Simulation summary

| compound | space group | system | theory | result |
|---|---|---|---|---|
| Ru4Pt | P-3m1 | - | LDA | theoretical band-gap energy 0.00 eV |
| Mo2SSe2Te | P3m1 | at 4 GPa | PBE+D3(BJ) | dilatation ΔV/V -6.020 % |